First-principles data

With HSE06 on r²SCAN+rVV10 geometries, we obtain for 1L-GeSe in the SnS-type phase (paraelectric structure with the lattice parameters of the polar phase, at a biaxial strain of -2%) (remark: not checked against measurements) an energy relative to the polar phase of 428.76 meV per 4-atom cell.
Calculations on a Ga atom (with a share of the trapped electrons; neighbours O at 1.85, 1.88 and 2.08 Å; nearest metal In at 2.65 Å; 3.49 Å from the defect) at interstitial H (charge -1; as a hydroxyl; nearest metals Ga at 2.4 Å, In at 2.4 Å, Ga at 2.6 Å, Ga at 2.7 Å and Ga at 3.3 Å) in amorphous indium gallium zinc oxide with an atomic ratio of In:Ga:Zn = 1:4:1 with HSE06 ΔSCF on r²SCAN geometries (remark: not checked against measurements; a learned potential made the glass; metals trap two of the electrons, and in HSE06 such forms are almost never as stable as charge +1; includes a lasting rearrangement of the glass; without the cell's charged background, about 0.2 eV higher per unit of positive charge) yield a gallium 2p core-level binding energy minus its mean value in the film without defects of -0.76 eV.
With LAK, we obtain for D022 VNi₃ (I4/mmm) (r2SCAN lattice parameters and atomic positions) a vF (Fermi-surface average) of 3.82 ×10⁵ m/s.
With RPBE, we obtain for diffusion of the Mg_Ru-Vac_Ru complex in hcp ruthenium metal (P6₃/mmc) (path: the lowest for long-range travel) a diffusion energy barrier of 2.16 eV.
With PBEsol, we obtain for Ga-doped wurtzite Al₀.₇₅Sc₀.₂₅N with Ga on 8.33% of cation sites ((0001) thin film, 0% epitaxial strain, one Al₃₂Sc₁₂Ga₄N₄₈ SQS supercell, lowest unconstrained path found for ferroelectric switching of 48 f.u.) (remark: not checked against measurements) a transition-state energy for polarization switching, relative to the initial polar state of 73.5 meV per formula unit.
Calculations on an O atom (in Cl3HHfLaO2; bonded to Hf and La) of the adsorbed product of the step La-O-H* + HfCl4 → La-O-HfCl3* + HCl (earlier: LaCp3 binds at O-H and loses Cp as CpH, then H2O replaces the grafted group's Cp with OH, releasing CpH (twice)) on α-cristobalite SiO2(101) with 4.9 single silanols per nm² (coverage 0.61 per nm²) with r²SCAN ΔSCF on r²SCAN+rVV10 geometries (remark: not checked against measurements; the product may have lower forms) yield an EB(O 1s) − EB(O 1s of O bonded to 2 H in gas-phase H₂O) of -4.48 eV, an O 1s BE shift, initial-state part (reference: O bonded to 2 H in gas-phase H₂O) of -0.65 eV and a final-state relaxation contribution to the O 1s chemical shift from oxygen bonded to 2 hydrogen atoms in the free H₂O molecule of -3.83 eV.
With r²SCAN on r²SCAN+rVV10 geometries, we obtain for reacted HCOOH (split into CHO2 (on Al and Ru) and H (on Ru)) on clean RuAl(110) surface (adsorption density 1.00 nm⁻²) (remark: other products may be lower) a surface work function in the presence of the adsorbate of 4.80 eV.
With optB88-vdW//rev-vdW-DF2, we obtain for the reaction cyclo[CH2CH2CH2CH2CH2]* → cyclo[CH2CH2CH2CH2CH]* + H* on Al-terminated γ-TiAl(110) (remark: the same calculation in rev-vdW-DF2 missed its lab check) an activation energy (Ea) relative to the adsorbed reactant state of 1.48 eV and an apparent activation energy relative to the gas-phase reactant of 1.04 eV.
With r²SCAN, we obtain for a self-supporting film (orientation (110), thickness 0.64 nm) of IrAl (Pm3̄m) (3-atomic-layer-thick film) (remark: not checked against measurements) an excess energy with respect to bulk at 0 K of 0.579 eV per atom and an effective surface energy γ_eff at 0 K (excess energy per nominal area) of 2.20 J m-2.
With PBEsol on r²SCAN geometries, we obtain for shear displacement of 1/3[11̄00] across the (0001) slip plane in beryllium (P6₃/mmc) (remark: not checked against measurements) a γus (normal relaxation only) of 830 mJ/m² and a generalized stacking fault energy (GSFE) at the end of the slip path, relaxed only normal to the fault plane of 496 mJ/m².
With r²SCAN with semicore states, we obtain for a Ga atom (bonded to 4 O at 1.83 to 1.89 Å) (the lower in coupling of 2 such) in amorphous InGaO_x (In/Ga = 1/2) (quenched structure 1, no defects) (remark: such values missed their lab check; a learned potential made the glass) a NQCC C_Q for Ga-71 of 16.9 MHz.
Calculations on the gas-phase reaction VMe4 → VMe3 + Me with PBE0-D3(BJ) yield a d(V-C) to the leaving ligand in the reactant of 2.007 angstrom, a total Wiberg-Mayer bond index to the leaving ligand of 0.90, a relaxed force constant (1/compliance constant) of the scissile bond of 205 N/m, a net Bader charge on the leaving group in the reactant of -0.43 e and an electronic dissociation energy to frozen fragments of 271 kJ mol⁻¹.
With r²SCAN+rVV10, we obtain for a surface Ge atom (bonded to H and 3 Si; level with the surface's top heavy atom) of hydrogen-passivated Si₀.₅Ge₀.₅(100)-2×1 surface (one H on each dimer atom) (remark: one random arrangement of the alloy) a bonded Ge–H distance of 1.54 angstrom, a d_min(Ge–Si) of 2.40 angstrom and a maximum Ge–Si bond length of 2.44 angstrom.
Calculations on the aqueous conversion of [Zn(C8H4O4)(H2O)5] (octahedral, singlet, ligand bound by 1 carboxyl O) to [Zn(C8H4O4)(H2O)3] (trigonal bipyramidal, singlet, ligand bound by 2 carboxyl O) (balanced by liquid water; ligand, in any protonation state: phthalate) with PBE0-D3(BJ)/SMD//B3LYP-D4 with no outer waters (remark: not checked against measurements) yield a standard free energy change ΔG° at 25 °C of 1.1 kJ mol⁻¹.
With RPBE on rescaled rev-vdW-DF2 geometries, we obtain for I in place of one Ni atom 2.0 Å below the ferromagnetic Ni(111) surface (remark: the same calculation in rev-vdW-DF2 missed its lab check on pure metals) an E_sub (I from HI(g) − ½ H₂(g), Ni to FM bulk Ni) of 2.84 eV and a solute segregation energy (zero at the corresponding site 4.0 Å deep, negative where this site is more stable) of 0.06 eV.
Calculations on an O atom (bonded to 1 In and 2 Ga; 3.31 Å from the defect) at an O vacancy (charge +2; the missing O was bonded to 2 In and 2 Ga; nearest metals Ga at 2.2 Å, In at 2.6 Å, In at 2.7 Å, Ga at 2.7 Å and Ga at 3.4 Å) in amorphous InGaO_x (In/Ga = 2/1) with HSE06 on r²SCAN geometries (remark: such values missed their lab check; a learned potential made the glass) yield a nuclear quadrupole coupling constant C_Q of ¹⁷O of 4.23 MHz.
With LDA on r²SCAN+rVV10 geometries, we obtain for (001)-oriented polar orthorhombic Hf₀.₅Zr₀.₅O₂ (space group Pca2_1) between short-circuited titanium-terminated TiN(111) electrodes (8 cation planes thick, ordered alloy, rock-salt TiN strained to fit the film, abrupt single-domain model, polarization counted from cubic fluorite, with 1 O added for each outermost cation at its top interface) (remark: not checked against measurements) a [E(P↑) − E(P↓)]/A of -0.14 J m-2.
With r²SCAN, we obtain for defect complex of an oxygen vacancy and an added hydrogen atom near the a-Al₂O₃/a-InGaZn₄O₇ heterointerface (at a depth of 0.4 Å in amorphous Al₂O₃ from interface 2) (remark: one site in one model; shallow levels aren't counted; the passivant doesn't stay bonded at the defect; a nearby site is lower; a lower state of another sort isn't counted; includes a wider rearrangement of the stack) an equilibrium charge state over the entire bandgap of amorphous InGaZn₄O₇ of 3 e.
With transition-state theory on optB88-vdW//r²SCAN+rVV10, we obtain for the reaction CF3COOH → C2OF3* + O* + H* (in which further bonds part too) on bare W(110) (1.13 nm² cell, gas at 10 Pa) (remark: r2SCAN+rVV10 missed its lab check on sticking probabilities; other bonds change too) a log10 of the reverse rate constant in s⁻¹ at 250 °C of -18.3.
With r²SCAN, we obtain for interstitial Cu at the Σ5 (001) twist grain boundary in diamond-cubic Si (most stable site, charge 0, one solute atom per 1.48 nm²) a shortest Cu-Si distance from the solute of 2.36 angstrom, a Bader charge of the Cu solute of 0.00 e, a Hirshfeld magnetic moment on the Cu solute atom of 0.06 μ_B and a V_Vor(Cu solute) of 15.3 Å3.
With rev-vdW-DF2 on r²SCAN+rVV10 geometries, we obtain for the reaction Y-O + HF → Y-F + H-O of one molecule with one Y-O bond in glassy Y₂Si₂O₇ (lowest-lying among such bonds considered) (remark: the same calculation in r2SCAN+rVV10 missed its lab check on reaction energies; a learned potential made the glass; the search is unsure in glasses with a metal; the attacked bond doesn't fully break) an energy change on reaction, starting from the free gas and the gas-free glass (negative when favoured) of -2.04 eV.
With ωB97X-D3(BJ), we obtain for gaseous W(CH3O)(OH)F4 a dipole moment μ of 4.68 D.
With rev-vdW-DF2, we obtain for molybdenum incorporated at one Sc lattice site 2.6 Å beneath the ScSi(010) surface (Sc-terminated) (axes c < a < b) (remark: this method missed its lab check on pure metals; run without spin, though it may be magnetic; reference state: run without spin, though it may be magnetic) a solute segregation energy (zero at the corresponding site 4.8 Å deep, negative where this site is more stable) of 0.16 eV.
With r²SCAN+rVV10, we obtain for a free-standing (210) film of 16 cation layers cut from rock salt (Fm-3m) MgO (bare) (remark: not checked against measurements) an E_surf (mean of both faces) of 2.06 J m-2, an energy relative to the bulk rock salt (Fm-3m) phase of 315.0 meV per cation and a magnitude of the vacuum potential step across the slab of 0.00 eV.